Formula, Space group, Case, Method, Remark, Result
K₂NaCl₃, "P3̄m1, no. 164", +0.75% isotropic strain within the (0001) plane, PBE, -, V/N 29.0 Å³/atom
Pb2SeTe, P4mm, "+1% uniaxial strain along [001], other dimensions held", LDA, without LO-TO splitting, top zone-centre optical mode 113 1/cm
TiCrCSi, "R3m, no. 160", -1.5% uniaxial deformation along [0001], r2SCAN, -, average transverse strain 0.559 %
PbSnSeTe, P4/mmm, -2% uniaxial strain along [110], LDA, -, length of lattice vector a 4.320 Å; unit-cell parameter c 6.144 Å; density 7.712 g cm⁻³; mean NN distance 3.023 Å; shortest Se–neighbor distance in the first coordination shell 3.023 Å; longest center-to-vertex distance in the Se coordination polyhedron 3.087 Å
WVS₂Te₂, "P6̄m2, no. 187", -, rev-vdW-DF2, -, formation energy from the elements -0.55 eV per atom
MgZnSe₂, "R3̄m, no. 166", +2% uniaxial deformation along [0001], PET-OMat-S (machine-learned potential), -, strain energy 2.203 meV per atom; uniaxial stress σ (positive in tension) 1.806 GPa
NbWS₄, "P6̄m2, no. 187", +4.5% isotropic strain within the (0001) plane, PBE+D3(BJ), -, V/N 19.5 Å³/atom
MgZn4O5, I-4, +2% biaxial strain in the (001) plane, MACE-MPA-0 (machine-learned potential), -, strain energy 3.003 meV per atom; mean in-plane normal stress in the tension-positive convention 1.865 GPa